compound, case, theory, remark, result
bond scission of adsorbed CH3NH2 that gives CH2NH2* and H* on ruthenium (0001), -, r²SCAN+rVV10//rev-vdW-DF2, not checked against measurements, reaction energy (each species adsorbed separately) -0.30 eV
the reaction AlH(CH3)2Cl* → Al(CH3)2Cl* + H* on Al/Ni-terminated NiAl(110), -, RPBE//rev-vdW-DF2, this method puts whole depositions too far uphill, reaction energy (each species adsorbed separately) -0.49 eV
adsorbate-free Si(001)-(2×1) strained biaxially by −1.5% in the surface plane, "reaction P (adatom) + Si (top layer) → P (top layer) + Si (adatom) (an adatom's exchange into the top layer), cell cross-section 2.29 nm² parallel to the surface", RPBE//r²SCAN+rVV10, not checked against measurements, reaction energy -0.09 eV
bond scission of adsorbed CCHCHCCHO that gives CHCCHCHC* and O* on rhodium (211), -, rev-vdW-DF2, not checked against measurements, reaction energy (each species adsorbed separately) -0.32 eV
*SiBr3N(CH3)2 → *N(CH3)2 + *SiBr3 on the Si-terminated (112) facet of tetragonal-phase WSi2, -, rev-vdW-DF2, not checked against measurements, reaction energy (each species adsorbed separately) -1.05 eV
"Mo (110), bare", "reaction C4H10N* → C4H8 + NH2* at a full inhibitor layer of butylamine (bound by BuNH2 → C4H10N* + ½ H2; 5.9 per nm²), cell footprint 1.54 nm²", r²SCAN+rVV10, this method missed its lab check on layers' densities and losses, reaction energy (to the adsorbed products) 0.66 eV; reaction energy (to the separated products) 1.52 eV; desorption energy of the gaseous product 0.87 eV
reaction Co(iPr-dad)* → Co(CH3CH(CH3)NCHCHNC(CH3)CH3)* + H* on Al/Co-terminated CoAl(110), "iPr-dad: 1,4-diisopropyl-1,4-diazabutadiene", RPBE//rev-vdW-DF2, this method puts whole depositions too far uphill, reaction energy (each species adsorbed separately) -0.41 eV
scission of surface-bound Ir(CO)2 into surface-bound Ir(CO) and CO on Ir(211), -, r²SCAN+rVV10//rev-vdW-DF2, this method puts whole depositions too far uphill, reaction energy (each species adsorbed separately) -0.41 eV
"NH2/NH-terminated amorphous Si3N4 (4.3 NH2/nm², 4.3 NH/nm²)", "reaction N-H* + SiMe3Cl → N-SiMe3* + HCl (SiMe3Cl = chlorotrimethylsilane), cell footprint 1.16 nm²", optB88-vdW//r²SCAN+rVV10, not checked against measurements; its edge-sharing tetrahedra may be unusually reactive; one patch of a glass that a learned potential made; the slab has a lower form, reaction energy (from the separated reactants to the separated products) 0.01 eV
OH-terminated amorphous SiO2 (4.1 OH nm⁻²), "reaction O-H* + Si2H6 → O-SiH3* + SiH4, cell footprint 1.45 nm²", HSE06-D3(BJ)//r²SCAN+rVV10, not checked against measurements; one patch of a glass that a learned potential made; the slab has a lower form, reaction energy (from the separated reactants to the separated products) -1.07 eV
dissociation of adsorbed CH2N into HCN* and H* on Si-terminated Mo5Si3(110), -, rev-vdW-DF2, not checked against measurements, reaction energy (each species adsorbed separately) 0.43 eV
bond scission of adsorbed W(C2H5)Cl4 that gives W(C2H4)Cl4* and H* on tungsten (110), -, optB88-vdW//rev-vdW-DF2, this method puts whole depositions too far uphill, reaction energy (each species adsorbed separately) -0.65 eV
surface reaction MoBr* + H* → Mo* + HBr* on the Si-terminated tetragonal MoSi2(112) surface, -, optB88-vdW//rev-vdW-DF2, this method puts whole depositions too far uphill, reaction energy (each species adsorbed separately) 2.52 eV
"otherwise H-terminated Si0.5Ge0.5(001)-(2×1), coherently strained to Si (−2.0% strain)", "reaction Cl* + H* → HCl(g) (recombinative desorption) at the two atoms of one dimer (Ge-Cl and Ge-H), cell cross-section 2.36 nm² parallel to the surface", r²SCAN+rVV10, not checked against measurements; one random arrangement of the alloy, "reaction energy (to the separated products) 2.11 eV; reaction energy (to the adsorbed products, before desorption) 1.81 eV; desorption energy of the gaseous product 0.29 eV"
amorphous HfO2 with 6.7 OH per nm², "reaction OH* + imidazole → N2C3H3* + H2O, 1.19 nm² cell", optB88-vdW//r²SCAN+rVV10, not checked against measurements; one patch of a glass that a learned potential made; other bonds change too, reaction energy (from the separated reactants to the separated products) 1.02 eV; desorption energy of the gaseous product 1.82 eV
(2×1)-reconstructed Si(100) carrying one H on every dimer atom, "etch step H(g) → H (on its neighbour Si), with the surface's Si-Si parted (the first reaction of H• near the Ge-Si back bond of (*Si)2(*SiH)GeH; Ge in place of the reacting Si atom), simulation cell with a 1.18 nm² cross-section parallel to the surface", rev-vdW-DF2//r²SCAN+rVV10, not checked against measurements, reaction energy (from the separated reactants to the product) -1.12 eV
cyclo[CH(SiI)CHCHCHCH]* -> (Cp)* + SiI* on Si-terminated Mo3Si(110), -, rev-vdW-DF2, not checked against measurements, reaction energy (each species adsorbed separately) 0.10 eV
dissociation of adsorbed HI into adsorbed H and I on Al/Ir-terminated IrAl(110), -, RPBE//rev-vdW-DF2, not checked against measurements, reaction energy (each species adsorbed separately) -1.71 eV
bare GaP(110) surface, "reaction As (adatom) + P (top layer) → As (top layer) + P (adatom) (an adatom's exchange into the top layer), cell cross-section 1.25 nm² parallel to the surface", rev-vdW-DF2//r²SCAN+rVV10, not checked against measurements, reaction energy 0.43 eV
otherwise adsorbate-free In0.25Ga0.75N(10-10) surface, "reaction H* + H* → H2(g) (recombinative desorption) at two bonded surface atoms (Ga-H and N-H), cell cross-section 1.39 nm² parallel to the surface", r²SCAN+rVV10, not checked against measurements; one random arrangement of the alloy, "reaction energy (to the separated products) 1.87 eV; reaction energy (to the adsorbed products, before desorption) 1.73 eV; desorption energy of the gaseous product 0.14 eV"
clean SrO-terminated (001) surface of tetragonal SrTiO3, "etch step *OH + *OH → *O + H2O(g) (H2O forming from OH and a neighbouring OH; once the site has reacted with 2 HBr), simulation cell with a 1.21 nm² cross-section parallel to the surface", RPBE//r²SCAN+rVV10, not checked against measurements; the initial surface may have a lower form; the product is barely a minimum, "reaction energy (to the adsorbed products, before desorption) 0.31 eV"
"a-Si2N2O (NH2: 1.7 nm⁻², OH: 3.4 nm⁻², NH: 3.4 nm⁻²)", "reaction O-H* + BCl3 → O-BCl2* + HCl, cell footprint 1.18 nm²", r²SCAN+rVV10, not checked against measurements; its edge-sharing tetrahedra may be unusually reactive; one patch of a glass that a learned potential made; the adsorbed by-product has given its proton to another atom; the slab has a lower form, reaction energy (from the separated reactants to the adsorbed products) -1.56 eV; desorption energy of the gaseous product 0.75 eV
reaction SiH4* + Cl* → SiH3* + HCl* on Si-terminated ZrSi2(021) (axes c < a < b), -, RPBE//rev-vdW-DF2, not checked against measurements, reaction energy (each species adsorbed separately) 0.62 eV
"decomposition CH3NH* → CH3N* + H* over Si-terminated PtSi(011), indexed with b < a < c", -, rev-vdW-DF2, not checked against measurements; the surface itself rearranges, reaction energy (each species adsorbed separately) 0.68 eV